## the gas-phase reaction InCl(NH2)2 → InCl(NH2) + NH2
ωB97M-V//PBE0-D3(BJ) results
remark: not checked against measurements
bond dissociation energy at 298 K (as an enthalpy): 298.0 kJ mol⁻¹
reaction free energy at 298 K and 1 bar: 249 kJ mol⁻¹
reaction free energy at 500 K and 1 bar: 215 kJ mol⁻¹
reaction free energy at 700 K and 1 bar: 183 kJ mol⁻¹

## gas-phase reaction TaO(NEtMe)3 → TaO(NEtMe)2 + NEtMe
ωB97M-V//PBE0-D3(BJ) results
remark: not checked against measurements
bond dissociation energy at 298 K (as an enthalpy): 380.1 kJ mol⁻¹
reaction free energy at 298 K and 1 bar: 318 kJ mol⁻¹
reaction free energy at 500 K and 1 bar: 274 kJ mol⁻¹
reaction free energy at 700 K and 1 bar: 231 kJ mol⁻¹